SnSbBr in P3m1 / r²SCAN+rVV10 / density of states within about 0.2 eV of the Fermi level 0.179 states/eV per atom / mean Fermi velocity 2.977 10⁵ m/s